amorphous SiO$_{2}$ surface bearing 4.1 OH groups per nm², reaction O-[C5H10F3Si]* + Ru(EtCp)2 → O-Ru(EtCp)* + [C5H10F3Si]EtCp (Ru(EtCp)2 = bis(ethylcyclopentadienyl)ruthenium) at a full inhibitor layer of (dimethylamino)dimethyl(3,3,3-trifluoropropyl)silane (bound by SiMe2(C2H4CF3)(NMe2) + H* → SiC5H10F3* + C2H7N; 2.1 per nm²), less one molecule per cell,, 1.45 nm² supercell; HSE06-D3(BJ)//r2SCAN+rVV10 (remark: not checked against measurements; a higher saddle may lie on the way; an unconfirmed saddle; one patch of a glass that a learned potential made; the slab has a lower form); E$_{TS}$ − E(separated reactants) 2.89 eV; activation energy from the adsorbed state 4.09 eV
clean (100)-oriented TiN surface, reaction RuO4 → RuO3* + O* at a full inhibitor layer of (dimethylamino)dimethyl(octyl)silane (bound by SiMe2(nOct)(NMe2) → SiC12H28N* + ½ H2; 1.1 per nm²), less one molecule per cell,, cell footprint 1.78 nm², gas pressure set to 10 Pa; transition-state theory on rev-vdW-DF2//r2SCAN+rVV10 (remark: not checked against measurements; from a constrained structure, not a true saddle; its electronic state is in doubt; no saddle was found; other bonds change too; with estimated vibrations); log10 of the net rate per site in s⁻¹ at 150 °C, ignoring competing reactions 4.3; log10 of the net rate per site in s⁻¹ at 250 °C, ignoring competing reactions 4.3; log10 of the net rate per site in s⁻¹ at 350 °C, ignoring competing reactions 4.2
amorphous HfO$_{2}$ surface bearing 6.7 OH groups per nm², reaction O-H* + GaMe3 → O-GaMe2* + CH4 (GaMe3 = trimethylgallium) at a full inhibitor layer of aniline (bound by aniline + OH* → C6H6N* + H2O; 4.2 per nm²), 1.19 nm² supercell; optB88-vdW//r2SCAN+rVV10 (remark: not checked against measurements; one patch of a glass that a learned potential made); E$_{TS}$ − E(separated reactants) 0.79 eV; activation energy from the adsorbed state 1.43 eV; ΔE$_{TS}$ = E$_{TS}$(with inhibitor) − E$_{TS}$(without inhibitor), best site on each surface 1.30 eV; reaction energy before product desorption, relative to the separated reactants -1.16 eV; reaction energy between isolated reactants and isolated products -0.97 eV
clean (0001) facet of Ru, reaction HfCp(NMe2)3 → Hf(C5H5)(NMe2)2* + NMe2* (HfCp(NMe2)3 = (cyclopentadienyl)tris(dimethylamido)hafnium) at a full inhibitor layer of butyl(dimethylamino)dimethylsilane (bound by SiMe2(nBu)(NMe2) → SiC8H20N* + ½ H2; 1.9 per nm²), 1.57 nm² supercell; r2SCAN+rVV10 (remark: not checked against measurements; the inhibitors move aside, over an unknown barrier); E$_{TS}$ − E(separated reactants) 1.96 eV; activation energy from the adsorbed state 2.74 eV; ΔE$_{TS}$ = E$_{TS}$(with inhibitor) − E$_{TS}$(without inhibitor), best site on each surface 4.45 eV